First-principles data

Calculations on HgFePt2O6 (Cmmm) with r2SCAN+U yield a formation energy of -0.7 eV per atom.

Calculations on Ra2MgF6 (I4/mmm) with r2SCAN0 yield a formation energy of -4.1 eV per atom.

With GGA-PBE, we obtain for K2WCl6 (potassium hexachlorotungstate(IV)) (Fm-3m) a formation energy of -1.4 eV per atom. Measurements on it find a formation enthalpy of -1359 kJ/mol, or -1.565 eV/atom (298 K, combustion calorimetry).

With r²SCAN, we obtain for CaEu3S4 (Pm-3m) a formation energy of -2.4 eV per atom.

With r²SCAN, we obtain for AgCuZr2F11 (Cmmm) a formation energy of -3.1 eV per atom.

Calculations on BaPtH6 (R-3) with r2SCAN+rVV10 yield a formation energy of -0.5 eV per atom.

With r2SCAN+rVV10, we obtain for Lu2AgAuTe4 (P21) a formation energy of -0.9 eV per atom.

Calculations on Zr6Ta3Mo2C9 (I4mm) (no spin) with r²SCAN yield a formation energy of -0.8 eV per atom.

Calculations on AgBa2GaO4 (P4/mmm) with r2SCAN+rVV10 yield a formation energy of -2.2 eV per atom.

Calculations on Ba4InSbTe4 (P3m1) with r2SCAN+rVV10 yield a formation energy of -1.6 eV per atom.

With r²SCAN, we obtain for Ca2NiCoN2 (P42/mnm) a formation energy of -0.7 eV per atom.

With r²SCAN, we obtain for KCuHfSe3 (P21/m) a formation energy of -1.3 eV per atom.

With GGA-PBE, we obtain for Nb5SiB4 (Pmmn) a formation energy of -0.7 eV per atom.

With HSEsol, we obtain for ZnInGaS4 (P3m1) a formation energy of -0.7 eV per atom.

With r2SCAN+U, we obtain for delafossite palladium cobaltate (R-3m) a formation energy of -1.0 eV per atom.

Calculations on Y3Al5C6 (P3m1) with r2SCAN+D3 yield a formation energy of -0.5 eV per atom.

Calculations on KLaVO4 (P21/m) with r2SCAN+rVV10 yield a formation energy of -2.9 eV per atom.

Calculations on LaTe (Pm-3m) with r2SCAN+rVV10 yield a formation energy of -1.7 eV per atom. Experimentally, LaTe (Fm-3m) has a formation enthalpy of -279.2 kJ/mol, or -1.447 eV/atom (298 K, Knudsen effusion mass spectrometry).

Calculations on EuRu2Sb2 (I4/mmm) with r²SCAN yield a formation energy of -0.5 eV per atom.

With r2SCAN+rVV10, we obtain for BaTiGe3O9 (P-6c2) a formation energy of -2.4 eV per atom.

With HSEsol, we obtain for Tl2SbCl5 (C2) a formation energy of -1.0 eV per atom.

Calculations on NbCo2Pt (I4/mmm) with r²SCAN yield a formation energy of -0.2 eV per atom.

With r²SCAN, we obtain for Li2PdSi2 (R-3m) a formation energy of -0.3 eV per atom.

With HSE, we obtain for K4CdP2 (R-3m) a formation energy of -0.4 eV per atom.